Simulation summary

## La$_4$Bi$_2$AsN$_2$ (space group C2/m, No. 12), (010) facet, 8.3 Å film
DFT-PBEsol results
electron affinity χ: 2.56 eV

## hafnium titanium nitride (HfTi$_2$N$_4$) (space group Cmcm, No. 63), neutral He$_\text{i}$, 42-atom cell
DFT (r2SCAN) results
maximum atomic displacement in the host lattice: 0.117 Å

## Ti-Co-Al compound TiCoAl$_2$ (space group R$\bar{3}$m, No. 166)
WC results
remark: doubtful: it includes the strain energy of another functional's geometry
E$_f$: -0.16 eV atom⁻¹

## In$_3$N$_2$P (space group P3m1, No. 156), Pb$_\text{In}$ (site 3 of 6), 1 in 18
DFT (r2SCAN) results
unit cell dimension a: 3.751 Å
unit-cell edge length c: 18.50 Å
average nearest-neighbor distance at the doped site: 2.252 Å
change in average atomic volume: 1.188 %